## cesium mercury chromium sulfide (Cs2HgCrS4) (#82)
GGA-PBE results
theoretical minimum direct band gap: 0.27 eV

## ilmenite-type LiAsO3 (R-3)
r²SCAN results
theoretical minimum direct band gap: 4.81 eV

## O3-NaTiO2 (#166)
HSE results
theoretical minimum direct band gap: 2.13 eV
density: 3.90 g cm⁻³

## calcium titanium nitride (CaTiN2) (#59)
r²SCAN results
theoretical minimum direct band gap: 1.09 eV

## Na2MgSe2 (C2/m)
HSE results
theoretical minimum direct band gap: 2.97 eV
density: 2.94 g cm⁻³

## lithium copper telluride (LiCuTe) (#216)
HSE results
theoretical minimum direct band gap: 2.09 eV

## ordered Hf0.5Ti0.5NCl (#11)
HSE results
theoretical minimum direct band gap: 2.20 eV

## LiMnTiO4 (Imma)
HSE results
theoretical minimum direct band gap: 2.69 eV

## Zn3VSiN5 (#4)
HSE results
theoretical minimum direct band gap: 3.45 eV

## Ra2SnBr3Cl3 (#157)
HSEsol results
theoretical minimum direct band gap: 4.74 eV
theoretical E_g (with SOC): 4.29 eV
density: 5.49 g cm⁻³
formation energy with respect to competing phases: 26 meV per atom

## Sr2InOsO6 (P21/c)
HSE results
theoretical minimum direct band gap: 2.54 eV

## vanadium molybdenum oxide (VMoO5) (#85)
r2SCAN+U+rVV10 results
theoretical minimum direct band gap: 1.81 eV
observed: optical gap 0.9 eV (direct allowed plot, lower of two edges, photoacoustic spectroscopy)

## magnesium gold fluoride (MgAu2F8) (#2)
HSE results
theoretical minimum direct band gap: 3.40 eV

## Hf2TeO6 (P21)
r²SCAN results
theoretical minimum direct band gap: 3.84 eV

## TlSbTe2 (#166)
HSE results
theoretical minimum direct band gap: 0.34 eV

## cesium lanthanum oxide (CsLaO2) (#194)
HSE results
theoretical minimum direct band gap: 4.30 eV
density: 5.99 g cm⁻³
formation energy with respect to competing phases: -55 meV per atom

## RbBe2CN3 (#15)
HSE results
theoretical minimum direct band gap: 2.43 eV

## nickel manganese sulfide (NiMnS2) (#156)
HSE results
theoretical minimum direct band gap: 2.53 eV

## zinc iron rhenium oxide (ZnFe2ReO6) (#146)
r²SCAN results
theoretical minimum direct band gap: 0.77 eV

## barium manganese oxide (BaMnO2) (#92)
r²SCAN results
theoretical minimum direct band gap: 2.18 eV

## ordered Ga0.5Al0.5N (#156)
HSE results
theoretical minimum direct band gap: 4.24 eV
density: 4.76 g cm⁻³
formation energy with respect to competing phases: 8 meV per atom

## potassium lithium scandium phosphide (K2LiScP2) (#115)
r2SCANh results
theoretical minimum direct band gap: 2.84 eV
density: 2.16 g cm⁻³
formation energy with respect to competing phases: -34 meV per atom

## rubidium magnesium fluoride (Rb2MgF6) (#10)
PBE0 results
theoretical minimum direct band gap: 5.06 eV
density: 3.07 g cm⁻³

## B1 KF
r2SCAN+U results
theoretical minimum direct band gap: 6.91 eV
observed: band gap 11.0 eV (rock-salt, approximate)

## Cs3NbSe4 (I-43m)
HSE results
theoretical minimum direct band gap: 2.84 eV
density: 3.98 g cm⁻³

## LaLu2BiO6 (Pmc21)
HSE results
theoretical minimum direct band gap: 4.59 eV

## Ba2LaTaO6 (C2/m)
HSE results
theoretical minimum direct band gap: 5.21 eV

## barium fluoride (BaF2) (#11)
HSE results
theoretical minimum direct band gap: 7.91 eV
density: 5.04 g cm⁻³
formation energy with respect to competing phases: 60 meV per atom
observed: BaF2 (fluorite, Fm-3m): smallest direct gap 11.0 eV (single crystal, Γ15-Γ1 interband transition, above exciton peak, reflection spectra); BaF2 (phase not stated): density 4.89 g/cm³ (cubic)

## Sr2PI (#194)
HSEsol results
theoretical minimum direct band gap: 2.40 eV
theoretical E_g (with SOC): 2.25 eV
density: 4.10 g cm⁻³
formation energy with respect to competing phases: -68 meV per atom

## ordered In0.2Al0.8As (#5)
HSE results
theoretical minimum direct band gap: 2.04 eV

## ZnBeS2 (R3m)
HSE results
theoretical minimum direct band gap: 4.34 eV

## trirutile Fe2TeO6
r2SCAN+rVV10 results
theoretical minimum direct band gap: 1.57 eV